Cd₅OS₄ (I-4m2) / PBEsol / formation energy from the elements: -0.69 eV/atom
Mn4FeGe3 (P-31m) / r2SCAN / lattice parameter a: 7.195 Å / cell parameter along the c axis: 4.952 Å